Computed values

Calculations on the (0001) facet of trigonal BaMg2Sb2 [P-3m1, trigonal] (terminated by half a plane of Ba, with Sb beneath, from the bulk band edges) with r2SCAN+rVV10 (remark: The ionisation energy lies outside the usual range, so it may be wrong) yield an electron affinity of 0.57 eV.
Calculations on the (011) facet of orthorhombic Rb2AgNbS4 [Fddd, orthorhombic] (Rb-terminated, with S beneath, from the bulk band edges) with DFT-HSE06 yield an electron affinity of 1.67 eV.
With DFT-HSE06, we obtain for the (001) surface of Gd5Y11O24 [P1] (ending in YO2 over Y2O2, from the bulk band edges) an electron affinity of 0.47 eV.
Calculations on the (11-3) facet of monoclinic HgCdSe2 [Cm, monoclinic] (HgCdSe2-terminated, with HgCdSe2 beneath, from the bulk band edges) with r2SCAN+rVV10 yield an electron affinity of 5.57 eV.
Calculations on the (001) facet of monoclinic La2Ni2O5 [C2/c, monoclinic] (terminated by half a plane of O, with half a plane of O and 2 Ni beneath, from the bulk band edges) with r2SCAN+U yield an electron affinity of 2.79 eV.
Calculations on the (010) surface of GdBiO4 [C2/c] (ending in 2 O over Gd, from the bulk band edges) with DFT-HSE06 yield an electron affinity of 6.38 eV.
Calculations on the (111) facet of B20 OsSi (Os-terminated, with 3 Si beneath, from the bulk band edges) with DFT-HSE06 yield an electron affinity of 3.80 eV.
Calculations on the (11-20) surface of Mg4ZnSe5 [R3m] (ending in Mg4ZnSe5 over Mg4ZnSe5, from the bulk band edges) with r2SCAN+rVV10 yield an electron affinity of 3.74 eV.
Calculations on the (10-11) facet of hexagonal antiperovskite Ba3BiN (terminated by half a plane of N, with 2 Ba beneath, from the bulk band edges) with r2SCAN+rVV10 yield an electron affinity of 1.38 eV.
Calculations on the (100) facet of monoclinic Sb2Se3 [P21/m, monoclinic] (Se-terminated, with SbSe beneath, from the bulk band edges) with r2SCAN+rVV10 yield an electron affinity of 4.60 eV. Experimentally, Sb2Se3 (Pnma) has an electron affinity of 4.15 eV.
With DFT-r2SCAN, we obtain for the (11-20) facet of hexagonal BaHfSi3O9 [P-6c2, hexagonal] (terminated by half a plane of Si2O4, with O beneath, from the bulk band edges) an electron affinity of 2.53 eV.
Calculations on the (100) surface of TlF3 [Pnma] (ending in F over 2 F, Tl and F, from the bulk band edges) with DFT-r2SCAN yield an electron affinity of 8.71 eV.
Calculations on the (010) surface of orthorhombic CaHfO3 [Pnma] (ending in CaO over O, from the bulk band edges) with DFT-HSE06 yield an electron affinity of -0.52 eV.
With r2SCAN+rVV10, we obtain for the (101) surface of δ-GeS2 [I41/acd] (ending in S over S and Ge, from the bulk band edges) an electron affinity of 4.03 eV.
Calculations on the (101) facet of monoclinic MgZn2Te3 [Cc, monoclinic] (MgZn2Te3-terminated, with MgZn2Te3 beneath, from the bulk band edges) with DFT-HSE06 yield an electron affinity of 3.27 eV.
Calculations on the (11-1) facet of monoclinic SrCrF6 [C2/m, monoclinic] (terminated by 2 F, with SrCrF2 beneath, from the bulk band edges) with r2SCAN+U yield an electron affinity of 7.41 eV.